Calculated properties

Calculations on a surface Hf atom (bonded to 6 O, and to 2 O of the adsorbate; 1.6 Å below the adsorbate-free surface's top heavy atom) beside the adsorbed product of the step O-Hf(NEtMe)3* + O3 → O-Hf(NEtMe)2(NMeCHMe-OOOH)* (earlier: Hf(NEtMe)4 binds at O-H and loses NEtMe as HNEtMe) on OH-terminated m-HfO2(-111) (terminal OH: 2.3 nm⁻², bridging OH: 2.3 nm⁻²) (adsorbed at an areal density of 0.76/nm²) with PBEsol ΔSCF on r²SCAN+rVV10 geometries (remark: its lab check passed, but had no case like this; the product may have lower forms; less sure for a transition metal in a compound) yield a core-level Hf 4f7/2 binding-energy shift (relative to the substrate's own line) of 0.24 eV.